Crystal, Space group, Case, Method, Remark, Zr 3d core-level shift relative to the perfect crystal [eV]
monoclinic ZrO2, P21/c, "Al on Zr's site next to F on O's site, charge 0, on the O site with 3 Zr at 2.05 to 2.16 Å, atom: Zr with 6 O at 2.04 to 2.25 Å and 1 F at 2.20 Å, 2.2 Å from the defect", HSE06 ΔSCF on r2SCAN geometries, "such values missed their lab check, which had only other elements", 0.31